{"formula": "aqueous [TiF3(H2O)3] complex", "case": "octahedral structure, 2S + 1 = 2", "xc": "B3LYP-D4/C-PCM with no outer waters", "maximum harmonic frequency ω_max [cm^-1]": 3836}
{"formula": "[Y(C2H4NO2)(H2O)6]²⁺ complex in water", "case": "dodecahedral, singlet, ligand bound by 1 amine N and 1 carboxyl O; ligand, in any protonation state: glycinate", "xc": "B3LYP-D4/C-PCM with no outer waters", "maximum harmonic frequency ω_max [cm^-1]": 3839}
{"formula": "[GaCl(H2O)5]²⁺ complex in water", "case": "octahedral, S = 0", "xc": "B3LYP-D4/C-PCM with no outer waters", "maximum harmonic frequency ω_max [cm^-1]": 3793}
{"formula": "CuF2(OH)(H2O)⁻ (aq)", "case": "square planar, doublet", "xc": "B3LYP-D4/C-PCM with no outer waters", "maximum harmonic frequency ω_max [cm^-1]": 3823}